First-principles data

[r²SCAN] Cu (Fm-3m), Al_Cu-N_i pair, 108-site supercell (remark: not checked against measurements): binding energy (of the most stable configuration found, positive if they attract) = 0.380 eV